Computed values

Formula; Symmetry; Method; Mass loss as H2 in the first decomposition step [%]
NaZnH3; Pbcm; r2SCAN; 1.19